Simulation summary

## Ba3CaN2O (P4/mmm)
PBEsol results
E_f: -0.98 eV atom⁻¹

## TaNbAsP (Cm)
r2SCAN results
E_f: -0.89 eV atom⁻¹

## Ba2Cu3P (Pmm2)
PET-OMat-S (machine-learned potential) results
E_f: -0.32 eV atom⁻¹

## Sc3Co2Ga (P4/mmm)
SevenNet-l3i5 (machine-learned potential) results
E_f: -0.48 eV atom⁻¹